Computed values

Crystal, Symmetry, Theory, Remark, ΔE_mix vs. P3m1 Si4Ge3Sn and P3m1 Si4C3Sn [meV atom⁻¹]
Si8GeC5Sn2, "P3m1, #156", DFT (LDA), doubtful: it includes the strain energy of another functional's geometry, 47.60
Si4Ge2CSn, "P3m1, #156", rSCAN, doubtful: it includes the strain energy of another functional's geometry, 256.8